crystal; functional; Zr-C distance in the transition state (breaking bond) [Å]; magnitude of the transition state's imaginary frequency (rigid slab) [cm-1]; net Bader charge on the adsorbate in the transition state [e]; zero-point correction to the forward barrier [eV]
reaction Zr(cyclo[C(CH3)CHCCHCH])* → Zr* + cyclo[C(CH3)CHCCHCH]* on Al-terminated D023-ZrAl3(110); rev-vdW-DF2; 3.55; 61; -0.95; -0.06